Computed values

According to HSE06 hybrid DFT, LiOsWO6 in P321 has a ΔEf of -1.6 eV atom⁻¹.